- acetic acid adsorbed on bare amorphous HfO2, molecular adsorption, coverage 0.84 nm⁻²: r2SCAN+rVV10 (remark: one small patch, and a learned potential made the glass; at best metastable, as a reacted form is lower in r2SCAN+rVV10) E_def(surface) 0.35 eV, ΔE_def of the adsorbate 0.21 eV, ΔE_int of the deformed adsorbate and slab -2.55 eV, nonlocal correlation contribution to the adsorption energy (dispersion) -0.41 eV